KNbO3 (space group Pm-3m) by DFT-PBE → computed band gap 1.59 eV
cuprite (Cu2O) by DFT (LDA) → computed band gap 0.68 eV; vs lab value: band gap 2.1 eV (direct)